Simulation summary

formula, symmetry, system, theory, result
Pd3CaGe, P4mm, -, DFT (PBEsol), resistivity at 300 K 9 μΩ cm
SiTe, Cmc21, -2% biaxial strain in the (010) plane, r2SCAN+D3(BJ), lattice constant a 3.755 Å; lattice constant b 14.99 Å; lattice constant c 3.977 Å; density 4.619 g/cm³; mean distance to the nearest neighbour 2.432 Å; shortest distance from Si to its first shell of neighbours 2.346 Å
LaS2, C2/m, -, HSE06+BSE, refractive index at 589 nm with excitons 2.832
Ru7Mo, Fmm2, -, PET-MAD-S 1.6 (machine-learned potential), bulk modulus 249 GPa